bare Cu(111) surface, surface Cu atom (bonded to 9 Cu, and to As of the adsorbate; 0.1 Å above the adsorbate-free surface's top heavy atom) beside intact adsorbed As(NMe2)3, adsorbed at an areal density of 1.14/nm²; r2SCAN ΔSCF on r2SCAN+rVV10 geometries (remark: its lab check passed, but had no case like this); binding energy of the Cu 2p3/2 photoemission line (zero at the Fermi level, calibrated using one measured line) 933.07 eV; copper 2p3/2 core-electron binding energy shift (ΔCEBE) from the same level in the substrate 0.27 eV; initial-state contribution to the Cu 2p3/2 core-level shift relative to the substrate peak 0.38 eV; relaxation contribution to the Cu 2p3/2 chemical shift with respect to the substrate peak -0.11 eV